First-principles data

formula  symmetry  method  remark  result  experimental value
TiO₂  P3₂21, trigonal  HSE06  -  computed direct gap Eg,dir 5.150 eV  TiO2 (anatase, I41/amd): smallest direct gap = 3.5 eV
CsVBr₆  C2/m, monoclinic  PBEsol  doubtful: the gap is so narrow that the bands may be inverted  hole eff. mass (directional harmonic avg.) 0.554 mₑ  -
W₂Mo₃C₅  P-6m2, hexagonal  r2SCAN  -  a-axis length 2.912 Å; lattice constant c 14.13 Å; D_calc 11.45 g/cm^3; average nearest-neighbor distance 2.195 Å  -
Mo₄WRu₃  P4/mmm, tetragonal  mBEEF  -  heat of formation 0.2 eV per atom  -
ZrSnSe₂Te₂  C2/m, monoclinic  HSE06+D3(BJ)  -  density of states within about 0.4 eV of the Fermi energy 0.134 states/eV per atom  -
Hg₃SSe₂  C2/c, monoclinic  PBEsol  -  heat of formation -0.1 eV per atom  -
NbVN  P31m  PBEsol  -  lowest ω_opt(Γ) (< 0 if imaginary) 173.8 cm^-1; phonon-limited in-plane resistivity ρab at room temperature 34.98 μΩ-cm; phonon-limited resistivity along the c axis at room temperature 27.85 μΩ-cm; electron-phonon coupling constant λ 0.361; electronic MFP λe (T = 300 K) 4.846 nm  -
MgCd₄Se₅  I-4m2, tetragonal  r2SCAN  -  lowest ω_opt(Γ) (< 0 if imaginary) 35.51 cm^-1; average ε∞ 5.940; static refractive index n(0) averaged over directions 2.437  -